Calculated properties

## Ir7Sn [Fm-3m, No. 225]
r2SCAN results
D_calc: 20.45 g cm⁻³
mean nearest-neighbour (NN) spacing: 2.760 Å
unit-cell edge length a: 7.806 Å
mean bond length between the Ir site and its 12 nearest neighbours: 2.760 Å

## SnSe2 [Pbca, No. 61]
PBEsol results
D_calc: 5.413 g cm⁻³
mean nearest-neighbour (NN) spacing: 2.585 Å
unit-cell edge length a: 6.787 Å
b-axis lattice constant: 7.009 Å
lattice constant c: 7.136 Å
mean bond length between the Sn site and its 6 nearest neighbours: 2.965 Å
observed: SnSe2 (trigonal, P-3m1): density = 6.01 g/cm³

## Ti4S6TeSe [P1, No. 1]
r²SCAN+D3(BJ) results
D_calc: 3.961 g cm⁻³
mean nearest-neighbour (NN) spacing: 2.452 Å
unit-cell edge length a: 6.495 Å
b-axis lattice constant: 6.783 Å
lattice constant c: 6.784 Å
mean bond length between the Ti site and its 6 nearest neighbours: 2.495 Å

## Mn2Ag [I4/mmm]
r2SCAN results
remark: not the ground state
D_calc: 7.603 g cm⁻³
mean nearest-neighbour (NN) spacing: 2.762 Å
unit-cell edge length a: 2.854 Å
lattice constant c: 11.68 Å
mean bond length between the Mn site and its 12 nearest neighbours: 2.807 Å

## MgMoS4 [P2/c]
r2SCAN results
D_calc: 3.378 g cm⁻³
mean nearest-neighbour (NN) spacing: 2.318 Å
unit-cell edge length a: 5.662 Å
b-axis lattice constant: 7.219 Å
lattice constant c: 5.977 Å
angle between the a and c axes of the conventional cell: 90.02 °

## Cd3SnS3Se [P4/mmm]
r2SCAN results
D_calc: 5.981 g cm⁻³
mean nearest-neighbour (NN) spacing: 2.789 Å
unit-cell edge length a: 5.579 Å
lattice constant c: 5.630 Å
mean bond length between the Sn site and its 6 nearest neighbours: 2.798 Å

## BeCu2SiTeSe3 [Pm, No. 6]
PBEsol results
D_calc: 5.255 g cm⁻³
mean nearest-neighbour (NN) spacing: 2.303 Å
unit-cell edge length a: 6.708 Å
b-axis lattice constant: 7.808 Å
lattice constant c: 6.750 Å
angle between the a and c axes of the conventional cell: 109.1 °

## La2Ga4Si4ON [P4/mmm]
PBEsol results
D_calc: 5.335 g cm⁻³
mean nearest-neighbour (NN) spacing: 2.188 Å
unit-cell edge length a: 4.448 Å
lattice constant c: 11.00 Å
mean bond length between the Ga site and its 4 nearest neighbours: 2.460 Å

## ordered ZrSi0.5Ge1.5 [C2, No. 5]
r2SCAN results
D_calc: 6.702 g cm⁻³
mean nearest-neighbour (NN) spacing: 2.711 Å
unit-cell edge length a: 5.225 Å
b-axis lattice constant: 8.921 Å
lattice constant c: 5.250 Å
angle between the a and c axes of the conventional cell: 119.8 °

## Ag3Ga2 [C2/m]
r2SCAN results
D_calc: 8.517 g cm⁻³
mean nearest-neighbour (NN) spacing: 2.600 Å
unit-cell edge length a: 7.353 Å
b-axis lattice constant: 5.696 Å
lattice constant c: 4.708 Å
angle between the a and c axes of the conventional cell: 113.7 °

## Y8Te3 [R-3m, No. 166]
r2SCAN results
D_calc: 5.089 g cm⁻³
mean nearest-neighbour (NN) spacing: 3.255 Å
unit-cell edge length a: 3.965 Å
lattice constant c: 78.66 Å
mean bond length between the Te site and its 6 nearest neighbours: 3.061 Å

## L12-ordered NiPt3
PBEsol results
D_calc: 19.12 g cm⁻³
mean nearest-neighbour (NN) spacing: 2.704 Å
unit-cell edge length a: 3.824 Å
mean bond length between the Pt site and its 12 nearest neighbours: 2.704 Å

## CoPtZnO4 [Imma, No. 74]
PBEsol results
D_calc: 8.329 g cm⁻³
mean nearest-neighbour (NN) spacing: 1.997 Å
unit-cell edge length a: 5.687 Å
b-axis lattice constant: 6.171 Å
mean bond length between the Pt site and its 6 nearest neighbours: 2.029 Å

## GePbC [Ima2, No. 46], at 9 GPa
r2SCAN results
D_calc: 9.064 g cm⁻³
mean nearest-neighbour (NN) spacing: 2.063 Å
average distance from the Pb site to its first coordination shell: 2.709 Å

## Cd3Al2O6 [R3m, No. 160]
r2SCAN results
D_calc: 5.921 g cm⁻³
mean nearest-neighbour (NN) spacing: 2.017 Å
unit-cell edge length a: 3.219 Å
lattice constant c: 45.66 Å
mean bond length between the Cd site and its 4 nearest neighbours: 2.146 Å

## Ti3Ag3Ir2 [R-3m, No. 166]
r2SCAN results
D_calc: 11.14 g cm⁻³
mean nearest-neighbour (NN) spacing: 2.813 Å
unit-cell edge length a: 5.655 Å
lattice constant c: 13.75 Å
mean bond length between the Ir site and its 12 nearest neighbours: 2.821 Å

## Hf3NbS8 [R-3m, No. 166]
rev-vdW-DF2 results
D_calc: 5.653 g cm⁻³
mean nearest-neighbour (NN) spacing: 2.509 Å
unit-cell edge length a: 7.095 Å
lattice constant c: 17.89 Å
mean bond length between the Nb site and its 6 nearest neighbours: 2.494 Å

## ordered In1.5Ga2.5C3 [Pm, No. 6]
r2SCAN results
D_calc: 6.251 g cm⁻³
mean nearest-neighbour (NN) spacing: 2.042 Å
unit-cell edge length a: 6.307 Å
b-axis lattice constant: 3.465 Å
lattice constant c: 9.615 Å
angle between the a and c axes of the conventional cell: 104.7 °

## In3Ga2NAs4 [Cm, No. 8]
r2SCAN results
D_calc: 5.718 g cm⁻³
mean nearest-neighbour (NN) spacing: 2.323 Å
unit-cell edge length a: 13.29 Å
b-axis lattice constant: 4.046 Å
lattice constant c: 9.900 Å
angle between the a and c axes of the conventional cell: 119.5 °

## CrF6 [R-3, No. 148]
r²SCAN+rVV10 results
D_calc: 3.367 g cm⁻³
mean nearest-neighbour (NN) spacing: 1.739 Å
shortest Cr nearest-neighbour distance: 1.739 Å
maximum first-shell Cr–neighbour separation r_max: 1.739 Å

## HgO [P63mc]
PBEsol results
D_calc: 10.48 g cm⁻³
mean nearest-neighbour (NN) spacing: 2.229 Å
unit-cell edge length a: 3.827 Å
lattice constant c: 5.409 Å
shortest distance between mercury and a neighbouring atom: 2.229 Å
observed: HgO (Pnma): density = 11.14 g/cm³ (298 K)

## UNi4In [F-43m], +1.5% uniaxial strain along [110]
PBEsol results
D_calc: 11.71 g cm⁻³
mean nearest-neighbour (NN) spacing: 2.567 Å
shortest U nearest-neighbour distance: 2.838 Å
maximum first-shell U–neighbour separation r_max: 3.007 Å
avg. transverse strain εT: -0.495 %

## Sb3Se3O2 [I4/mmm]
r²SCAN+D3(BJ) results
D_calc: 6.337 g cm⁻³
mean nearest-neighbour (NN) spacing: 2.420 Å
unit-cell edge length a: 3.906 Å
lattice constant c: 43.56 Å
average distance from the Sb site to its first coordination shell: 2.465 Å

## Hg2MgZnSe4 [Fmm2, No. 42]
HSE06 results
D_calc: 6.204 g cm⁻³
mean nearest-neighbour (NN) spacing: 2.541 Å